formula  case  functional  remark  electron-impact TICS at 8 eV [Å²]  electron-impact TICS at 10 eV [Å²]  electron-impact TICS at 12 eV [Å²]  electron-impact TICS at 15 eV [Å²]  electron-impact TICS at 20 eV [Å²]  electron-impact TICS at 30 eV [Å²]
gaseous Ru(CO)2(tBu-dad)  name: dicarbonyl(1,4-di-tert-butyl-1,4-diazabutadiene)ruthenium  binary-encounter-Bethe (BEB) theory on G0W0 levels//ωB97X-D3(BJ)  not checked against measurements; a ground state's spin is unsure  0.348  1.31  2.95  7.23  16.9  31.1
gaseous SiMe2(SiH3)  name: dimethyl(silyl)silicon  binary-encounter-Bethe (BEB) theory on G0W0 levels//ωB97X-D3(BJ)  not checked against measurements  0.0678  0.453  1.14  3.04  6.92  11.9